Simulation summary

formula; system; theory; remark; adsorption energy (negative if bound) [eV]
MeSO3H adsorbed on W(110), with half a layer of O in threefold hollows (2×1); coverage 0.88 per nm², intact; r²SCAN+rVV10; "not checked against measurements; at best metastable, as a reacted form is lower in r2SCAN+rVV10"; -1.16